DFT results

RPBE + transition-state theory with a kT/h prefactor predicts that a Si dangling bond (backed by three Si) near the interface of HfO2/SiO2 on Si(001) (0.6 Å into the Si from interface 4, the lower (001) face of Si against SiO2, total charge 0, reaction: Si• + HF → Si-F + H) (remark: one path at one site in one model; the released atom ends up bonded, not free; the reactants have a lower arrangement; not checked against measurements) has a log10 of the zero-point-corrected forward rate per second (at 125 °C) of 1.2 and a log10 of the zero-point-corrected forward rate per second (at 400 °C) of 6.2.